Computed values

| compound | space group | functional | volume per atom [Å³ per atom] |
|---|---|---|---|
| Au8Zn2Ga | No. 12 | MACE-MPA-0 (machine-learned potential) | 17.5 |